Computed values

O-covered Mo(110) (0.50 ML, threefold sites, 2×1), surface Mo atom (bonded to 2 O and 10 Mo, and to F of the adsorbate; 1.1 Å below the adsorbate-free surface's top heavy atom) beside reacted SiF4 (split into F3Si (on O) and F (on Mo)), θ = 0.89 nm⁻² by PBEsol ΔSCF on r2SCAN+rVV10 geometries (remark: its lab check passed, but had no case like this; other products may be lower) → BE(Mo 3d5/2) relative to the Fermi edge with single-line experimental calibration 228.31 eV, Mo 3d5/2 core-level shift with respect to the substrate line 0.41 eV